First-principles data

PBE predicts that cubic Al2 Cu5 Ni1 (Pn-3m, no. 224) has a crystal density of 7.254 g/cm³, a ⟨dNN⟩ of 2.520 Å, a unit cell dimension a of 5.819 Å, a mean nearest-neighbour (NN) distance of copper for a coordination number of 8 of 2.520 Å and a mean nearest-neighbour (NN) distance of nickel for a coordination number of 8 of 2.520 Å. PBEsol gives a two-dimensional crystal of Ge1 I16 Pb6 Sn1 an ionisation energy of 5.92 eV. rigid-ion Morse (force field) predicts that rhombohedral ordered Ge0.25Sn0.75O2 (R3m, no. 160) has a volume per atom of 26.7 Å3/atom. PBEsol predicts that the (100) face of orthorhombic Al2 Cd1 (Immm, no. 71) (film thickness 4.3 Å) has an E_surf of 0.95 J/m^2. PBE0 predicts that O_Cl in orthorhombic Cl1 K1 (Immm, no. 71) (-1% (110) epitaxial strain, dopant fraction 1/16) has a computed HOMO-LUMO gap of 4.332 eV, a cell spin magnetic moment of 1 μB and a largest single-site spin moment (m_max) of 0.737 μB. revPBE gives Bi_W in a sheet of Te2 W1 (25% Bi-doped, at an in-plane biaxial strain of -0.75%) a computed HOMO-LUMO gap of 0.000 eV. r2SCAN gives tetragonal Si1 Te1 Zr1 (P4/nmm, no. 129) a computed HOMO-LUMO gap of 0.000 eV. PBEsol gives monoclinic ordered Zr0.5Ti0.5S2 (P21/m, no. 11) a volume per atom of 18.3 Å3/atom. r2SCAN+rVV10 gives the (100) face of orthorhombic Ag1 Co1 Ga1 O3 (Pmn21, no. 31) (film thickness 4.0 Å) (remark: doubtful: it includes the strain energy of another functional's geometry) an E_surf of 0.81 J/m^2. PBE predicts that the (11-20) face of hexagonal Al1 Co1 (P-6m2, no. 187) (film thickness 4.1 Å) has a net magnetization of 0.42 μ_B/atom. PBEsol predicts that rhombohedral Al1 Bi1 O6 Sc2 (R3, no. 146) has an E_f of -2.87 eV/atom. PBEsol gives neutral V_S (site 1 of 5) in monoclinic Pb3 S5 Se1 Sn3 (Cm, no. 8) (36-atom simulation cell) an avg. 1NN radial relaxation around the defect (+ outward, − inward) of -0.098 Å and a maximum atomic displacement in the host lattice of 0.187 Å. r2SCAN predicts that neutral V_Li in tetragonal Ag1 Li1 O1 (P-42m, no. 111) (24-atom supercell, referenced to the pure elements) (remark: doubtful: it includes the strain energy of another functional's geometry) has a defect formation energy of 3.31 eV. PBE predicts that Bi_Ta in orthorhombic Li2 Nb1 O6 Ta1 (Amm2, no. 38) (1 in every 4 substituted) has a substitution energy of 8.29 eV. PBEsol+D3(BJ) predicts that Br substituting for S in Ga4TeSe2S (P3m1) (1 in 4) (remark: doubtful: it includes the strain energy of another functional's geometry) has a substitution energy of 0.81 eV. HSEsol predicts that a two-dimensional crystal of orthorhombic Sb2 Te3 (Pnma, no. 62) (thickness of 2 layers) has a computed band gap of 0.84 eV. In the lab, Sb2 Te3 (phase not stated) shows a band gap of 0.3 eV (approximate value, p-type).